First-principles data

| compound | symmetry | case | functional | result |
|---|---|---|---|---|
| C1 Pb1 Si1 Sn1 | Pmm2 | +2% [010] uniaxial strain, lateral dimensions fixed | rev-vdW-DF2 | nearest-neighbor distance averaged over all atoms 2.220 Å; shortest Si–neighbor distance in the first coordination shell 1.837 Å; longest Si–X distance (X = first-shell neighbor) 1.837 Å |
| La1 Nb1 O8 Sc1 Ta1 | P2 | using the LaLuTaNbO<sub>8</sub> cell parameters | r2SCAN | nearest-neighbor distance averaged over all atoms 1.986 Å; avg. NN distance at the Sc site (8 neighbors) 2.395 Å |
| Bi1 Se4 V1 | P-6m2 | strained +1.5% in shear between [11-20] and [0001] | PBE+D3(BJ) | nearest-neighbor distance averaged over all atoms 2.712 Å; shortest Bi–neighbor distance in the first coordination shell 2.883 Å; longest Bi–X distance (X = first-shell neighbor) 2.883 Å |
| Au1 Cu5 Sn6 | P-3m1 | (10-10) in-plane biaxial strain of +3%, no out-of-plane cell relaxation | PBEsol | nearest-neighbor distance averaged over all atoms 2.660 Å; shortest Cu–neighbor distance in the first coordination shell 2.543 Å; longest Cu–X distance (X = first-shell neighbor) 2.754 Å |
| B20 RuGe | P213 | -3% uniaxial strain along [110], other dimensions held | PBEsol | nearest-neighbor distance averaged over all atoms 2.431 Å; shortest Ge–neighbor distance in the first coordination shell 2.421 Å; longest Ge–X distance (X = first-shell neighbor) 3.005 Å |
| Hg4 In1 Sr2 Tl1 | R-3m | -3.6% [0001] uniaxial strain, lateral dimensions fixed | PBEsol | nearest-neighbor distance averaged over all atoms 3.105 Å; shortest Hg–neighbor distance in the first coordination shell 3.055 Å; longest Hg–X distance (X = first-shell neighbor) 3.685 Å |
| Cd1 Li3 | Fm-3m | using the Li<sub>3</sub>Au cell parameters | LDA | nearest-neighbor distance averaged over all atoms 2.642 Å; avg. NN distance at the Cd site (8 neighbors) 2.642 Å |
| Fe1 N1 Na1 | P6<sub>3</sub>mc | (10-10) in-plane biaxial strain of +1%, no out-of-plane cell relaxation | PBE | nearest-neighbor distance averaged over all atoms 2.073 Å; shortest Fe–neighbor distance in the first coordination shell 1.801 Å; longest Fe–X distance (X = first-shell neighbor) 1.805 Å |
| In1 Nb1 S4 | - | 2D form | PBE | nearest-neighbor distance averaged over all atoms 2.497 Å; thickness excluding van der Waals radii 2.926 Å; lattice parameter a 3.567 Å; lattice parameter b 6.565 Å; avg. NN distance at the In site (6 neighbors) 2.645 Å |
| Tl2ZnZrS4 | C2/m | +3% biaxial strain in the (001) plane, other dimensions held | PBE | nearest-neighbor distance averaged over all atoms 2.665 Å; shortest Tl–neighbor distance in the first coordination shell 2.965 Å; longest Tl–X distance (X = first-shell neighbor) 3.825 Å |
| Ag6 In1 Sn1 | P4/mmm | +2% [001] uniaxial strain, lateral dimensions fixed | PBEsol | nearest-neighbor distance averaged over all atoms 2.939 Å; shortest In–neighbor distance in the first coordination shell 2.939 Å; longest In–X distance (X = first-shell neighbor) 2.958 Å |
| ordered Sc<sub>0.5</sub>In<sub>0.5</sub>N | C2/m | (001) in-plane biaxial strain of +3%, no out-of-plane cell relaxation | PBEsol | nearest-neighbor distance averaged over all atoms 2.292 Å; shortest In–neighbor distance in the first coordination shell 2.296 Å; longest In–X distance (X = first-shell neighbor) 2.394 Å |
| ordered BaHf<sub>0.5</sub>Ti<sub>0.5</sub>Se<sub>3</sub> | P-3m1 | +3% [0001] uniaxial strain, lateral dimensions fixed | PBEsol | nearest-neighbor distance averaged over all atoms 2.769 Å; shortest Ba–neighbor distance in the first coordination shell 3.509 Å; longest Ba–X distance (X = first-shell neighbor) 3.851 Å |
| V2O5 | Cm | on the lattice of Ta2O5 | r2SCAN | nearest-neighbor distance averaged over all atoms 1.725 Å; average distance from the V site to its first coordination shell 2.024 Å |
| 4H-silicon carbide | - | (0001) in-plane biaxial strain of +3.6%, no out-of-plane cell relaxation | PBE | nearest-neighbor distance averaged over all atoms 1.915 Å; shortest C–neighbor distance in the first coordination shell 1.911 Å; longest C–X distance (X = first-shell neighbor) 1.951 Å |
| YLiOSe | P3m1 | on the lattice of YLiOTe | PBE | nearest-neighbor distance averaged over all atoms 2.276 Å; avg. NN distance at the Se site (3 neighbors) 2.432 Å |
| Br2 F2 Ti1 | Cmmm | (010) in-plane biaxial strain of +1.6%, no out-of-plane cell relaxation | PBE+D3(BJ) | nearest-neighbor distance averaged over all atoms 2.150 Å; shortest Ti–neighbor distance in the first coordination shell 1.985 Å; longest Ti–X distance (X = first-shell neighbor) 1.987 Å |
| ordered Nb<sub>0.5</sub>Ta<sub>0.5</sub>N | P-3m1 | using the HfTaN<sub>2</sub> cell parameters | PBEsol | nearest-neighbor distance averaged over all atoms 2.241 Å; avg. NN distance at the Nb site (6 neighbors) 2.269 Å |
| Al1 C4 Si1 Ti6 | P-6m2 | (0001) in-plane biaxial strain of -2.25%, no out-of-plane cell relaxation | PBEsol | nearest-neighbor distance averaged over all atoms 2.174 Å; shortest Al–neighbor distance in the first coordination shell 2.825 Å; longest Al–X distance (X = first-shell neighbor) 2.980 Å |
| Co3 Ge2 Ni1 Si2 | Pm | using the Pt<sub>3</sub>NiGe<sub>2</sub>Si<sub>2</sub> cell parameters | PBEsol | nearest-neighbor distance averaged over all atoms 2.391 Å; avg. NN distance at the Co site (10 neighbors) 2.661 Å |
| Al1 C2 W3 | P6<sub>3</sub>/mmc | -2.4% [0001] uniaxial strain, lateral dimensions fixed | PBEsol | nearest-neighbor distance averaged over all atoms 2.211 Å; shortest Al–neighbor distance in the first coordination shell 2.747 Å; longest Al–X distance (X = first-shell neighbor) 3.035 Å |
| indium monotelluride (InTe) | - | 2D form | PBEsol | nearest-neighbor distance averaged over all atoms 2.803 Å; thickness excluding van der Waals radii 5.551 Å; lattice parameter a 4.285 Å; avg. NN distance at the Te site (3 neighbors) 2.839 Å |
| monoclinic Ga2S3 | Cc | +4.5% shear strain between [100] and [010] | PBE | nearest-neighbor distance averaged over all atoms 2.287 Å; shortest S–neighbor distance in the first coordination shell 2.240 Å; longest S–X distance (X = first-shell neighbor) 2.382 Å |
| Hf1 O6 Pb1 Sr2 | Amm2 | using the Sr<sub>2</sub>HfTiO<sub>6</sub> cell parameters | LDA | nearest-neighbor distance averaged over all atoms 2.106 Å; avg. NN distance at the Pb site (4 neighbors) 2.011 Å |